DFT results

Within r²SCAN, Cs2Pb2BrCl5 [Cm] is found to have a heat of formation of -1.75 eV atom⁻¹.